With r2SCAN-D4/SMD//B3LYP-D4, we obtain for the aqueous-phase scission of the Si-O linkage by OH⁻ in the Si(CH3)(OH)2-OSiH3 cluster representing an organosilicate low-κ dielectric (associative attack at 1 molar etchant, with 2 more water molecules included explicitly) (remark: this method missed its lab check) a Gibbs free energy barrier at 25 °C (largest rise from the reactants or any preceding minimum) of 54.1 kJ mol⁻¹ and a log10(k_Eyring/s⁻¹) per bond at 25 °C with 1 mol/L etchant of 3.3.
With ωB97M-V/SMD//B3LYP-D4, we obtain for the aqueous cleavage of the Si-Si bond of SiH(OH)-SiH2 in the ring SiH(OH)(SiH2)5 (a cluster model of amorphous silicon) by F⁻ (associative attack at 1 molar etchant, with 3 more water molecules included explicitly) (remark: this method missed its lab check; rough, as its top isn't a saddle) a Gibbs free energy barrier at 25 °C (largest rise from the reactants or any preceding minimum) of 43.6 kJ mol⁻¹, a log10(k_Eyring/s⁻¹) per bond at 25 °C with 1 mol/L etchant of 5.2 and a dilute-limit log k at 25 °C (k = second-order Eyring rate constant per bond in M⁻¹ s⁻¹) of 5.2.
With r2SCAN-D4/SMD//B3LYP-D4, we obtain for the aqueous oxidation of the Si-As bond of SiH2(OH)-AsH2 (a cluster model of arsenic-doped silicon) by ClO⁻ (3 further explicit waters, etchant at 1 mol/L, an alternative to the lowest path found, multistep oxidation) (remark: this method missed its lab check; only the oxidant's O transfer was searched, and its Cl transfer may be much faster) a Gibbs free energy barrier at 25 °C (largest rise from the reactants or any preceding minimum) of 35.9 kJ mol⁻¹.
Calculations on the aqueous H2O2 etch step on an oxidized W nitride surface (cluster WO2(OH)-NHWO2OH, W-N bond broken, O-O bond kept) (3 added explicit waters, c(etchant) = 1 mol/L, via initial addition of the new group to the metal) with r2SCAN-D4/SMD//B3LYP-D4 (remark: this method missed its lab check; the metal has fewer neighbors than in many solids, so may react far more easily than its film; the metal may hold too few waters; ωB97M-V's barriers on metals are below measured ones; forms with a further bridge, which can be much lower, were left out) yield an overall free-energy barrier ΔG‡ (25 °C, largest climb from the reactants or any earlier minimum, even an off-pathway one) of 26.9 kJ mol⁻¹ and a log10(k_Eyring/s⁻¹) per bond at 25 °C with 1 mol/L etchant of 8.1.
With ωB97M-V/C-PCM//B3LYP-D4, we obtain for H3PO4 attack on an AlCl2(H2O)-NH2 cluster representing AlN with Al–N bond rupture in aqueous medium (3 added explicit waters, c(etchant) = 1 mol/L, via initial addition of the new group to the metal) (remark: this method missed its lab check; the metal has fewer neighbors than in many solids, so may react far more easily than its film; the metal may hold too few waters; ωB97M-V's barriers on metals are below measured ones) a Gibbs free energy barrier at 25 °C (largest rise from the reactants or any preceding minimum) of 65.3 kJ mol⁻¹ and a log10(k_Eyring/s⁻¹) per bond at 25 °C with 1 mol/L etchant of 1.3.
With LC-ωPBE-D3(BJ)/SMD//B3LYP-D4, we obtain for HCl attack on a GaF2(H2O)-NHGa(OH)2(H2O) cluster representing GaN with Ga–N bond rupture in aqueous medium (pathway with the new ligand coordinating to the metal first, 3 additional explicit waters, preformed etchant complex at 1 mol/L) (remark: this method missed its lab check; the metal has fewer neighbors than in many solids, so may react far more easily than its film; the metal may hold too few waters; ωB97M-V's barriers on metals are below measured ones; forms with a further bridge, which can be much lower, were left out) a Gibbs free energy barrier at 25 °C (largest rise from the reactants or any preceding minimum) of 69.1 kJ mol⁻¹ and a log10 of the pseudo-first-order Eyring rate constant per bond in s⁻¹ at 25 °C and 1 mol/L preassociated etchant of 0.7.
With LC-ωPBE-D3(BJ)/SMD//B3LYP-D4, we obtain for hydrolytic cleavage of the silicon–oxygen bond of the low-k organosilicate model compound Si(CH3)(OH)2-OSiH3 by H3O⁺ in aqueous acid (associative attack at 1 molar etchant, with 4 more water molecules included explicitly) (remark: this method missed its lab check; probably too high, as the hydronium must stay beside the bond) a Gibbs free energy barrier at 25 °C (largest rise from the reactants or any preceding minimum) of 83.3 kJ mol⁻¹ and a log10(k_Eyring/s⁻¹) per bond at 25 °C with 1 mol/L etchant of -1.8.
Calculations on OH⁻-induced splitting of SiF3-OSiH3 (SiO2 model cluster) at its Si–O bond under aqueous conditions (associative attack at 1 molar etchant, with 4 more water molecules included explicitly) with PBE0-D3(BJ)/SMD//B3LYP-D4 (remark: this method missed its lab check) yield a Gibbs free energy barrier at 25 °C (largest rise from the reactants or any preceding minimum) of 64.0 kJ mol⁻¹ and a log10(k_Eyring/s⁻¹) per bond at 25 °C with 1 mol/L etchant of 1.6.